DFT results

DFT-PBEsol run on rhombohedral Sb, (0001) facet, thickness t = 14.7 Å finished: surface energy = 0.29 J/m²
DFT-PBEsol run on alpha-PbO2-type SnO2 [Pbcn], (001) surface, 10.5 Å film finished: surface energy = 1.57 J/m²
MEAM (force field) run on B2 PdAl [Pm-3m], (110) surface, 12.9 Å film finished: surface energy = 1.47 J/m²
DFT-PBE run on D019 Mg0.25Cd0.75, (0001) facet, thickness t = 5.0 Å (remark: doubtful: it includes the strain energy of another functional's geometry) finished: surface energy = 0.35 J/m²
PET-MAD-S 1.6+D3(BJ) (machine-learned potential) run on half-Heusler TiPtGe [F-43m], (110) surface, 6.3 Å film finished: surface energy = 2.34 J/m²
DFT (LDA) run on InScO3 [C2/m], (100) surface, 23.0 Å film (remark: doubtful: it includes the strain energy of another functional's geometry) finished: surface energy = 1.22 J/m²
PET-OMAD-S (machine-learned potential) run on GaBSb2 [R3m], (11-20) surface, 8.1 Å film finished: surface energy = 0.52 J/m²
PET-OMat-S (machine-learned potential) run on CoPd [R-3m], (10-10) surface, 3.8 Å film finished: surface energy = 1.74 J/m²
PET-OMAD-S (machine-learned potential) run on trigonal ordered InAs0.5Sb0.5 [P3m1], (11-20) facet, thickness t = 8.9 Å finished: surface energy = 0.38 J/m²
DFT-PBE run on orthorhombic Pb3Se2Te [Immm], (100) facet, thickness t = 6.7 Å (remark: doubtful: the k-mesh, or the interpolation on it, may be too coarse) finished: surface energy = 0.43 J/m²
DFT (r2SCAN) run on tetragonal Zn4Se2TeS [I-42m], (100) facet, thickness t = 5.7 Å finished: surface energy = 0.39 J/m²
DFT-PBE run on orthorhombic Au2Ag [Immm], (010) facet, thickness t = 10.2 Å (remark: doubtful: it includes the strain energy of another functional's geometry) finished: surface energy = 0.81 J/m²
DFT-PBEsol run on tetragonal ZrHf2CN2 [I4/mmm], (001) facet, thickness t = 20.8 Å (remark: doubtful: it includes the strain energy of another functional's geometry) finished: surface energy = 1.49 J/m²
MACE-MPA-0 (machine-learned potential) run on orthorhombic WP2, (010) facet, thickness t = 5.6 Å finished: surface energy = 1.12 J/m²
revPBE+D3(BJ) run on orthorhombic Bi2Ca [Cmcm], (001) facet, thickness t = 6.8 Å finished: surface energy = 1.00 J/m²
r2SCAN+rVV10 run on monoclinic Sc2S3 [C2/m], (010) facet, thickness t = 21.9 Å (remark: doubtful: it includes the strain energy of another functional's geometry) finished: surface energy = 0.75 J/m²
revPBE run on monoclinic CoIrSi2 [P21], (100) facet, thickness t = 13.7 Å (remark: doubtful: it includes the strain energy of another functional's geometry) finished: surface energy = 2.18 J/m²
PET-OMAD-S (machine-learned potential) run on hexagonal Laves phase Cr2Ta, (10-10) facet, thickness t = 4.2 Å finished: surface energy = 3.30 J/m²
PET-OMAD-S (machine-learned potential) run on L12 LiAu3, (111) facet, thickness t = 9.2 Å finished: surface energy = 0.92 J/m²
WC run on fluorite-type LaH2 [Fm-3m], (111) facet, thickness t = 9.7 Å finished: surface energy = 0.75 J/m²
DFT-PBE run on monoclinic PdTeSe [C2/m], (010) facet, thickness t = 4.0 Å finished: surface energy = 0.35 J/m²
DFT-PBEsol run on tetragonal PtK2H4 [I4/mmm], (100) facet, thickness t = 11.3 Å finished: surface energy = 0.25 J/m²
DFT (r2SCAN) run on orthorhombic Sn4Pd [Ccce], (001) facet, thickness t = 9.8 Å (remark: doubtful: it includes the strain energy of another functional's geometry) finished: surface energy = 0.66 J/m²
BLYP run on cubic In3Lu [Pm-3m], (111) facet, thickness t = 5.2 Å (remark: doubtful: it includes the strain energy of another functional's geometry) finished: surface energy = 0.40 J/m²
PET-MAD-S 1.6 (machine-learned potential) run on tetragonal Pd2SrP2 [I4/mmm], (100) facet, thickness t = 8.4 Å finished: surface energy = 0.93 J/m²
DFT-PBE run on orthorhombic NiPdSi2 [Pmn21], (100) facet, thickness t = 3.4 Å finished: surface energy = 1.38 J/m²
DFT (r2SCAN) run on orthorhombic CdSb [Pbca], (010) facet, thickness t = 12.4 Å finished: surface energy = 0.39 J/m²
DFT-PBEsol run on tetragonal AlFeCo2 [P4/mmm], (110) facet, thickness t = 6.1 Å (remark: doubtful: it includes the strain energy of another functional's geometry) finished: surface energy = 2.71 J/m²
DFT-PBEsol run on trigonal Pb3Sn2Si3 [P3m1], (11-20) facet, thickness t = 6.6 Å (remark: doubtful: it includes the strain energy of another functional's geometry) finished: surface energy = 0.25 J/m²
DFT-PBEsol run on ThAgPO [P4/nmm], (100) surface, 5.9 Å film finished: surface energy = 1.61 J/m²
DFT-PBE run on corundum-type In2O3 [R-3c], (0001) surface, 4.8 Å film (remark: doubtful: it includes the strain energy of another functional's geometry) finished: surface energy = 1.17 J/m²
PBEsol+D3(BJ) run on zinc-blende GaAs, (110) facet, thickness t = 12.1 Å (remark: doubtful: it includes the strain energy of another functional's geometry) finished: surface energy = 1.01 J/m² [experimental value: surface energy = 0.76 J/m² ((110) face, fracture surface energy)]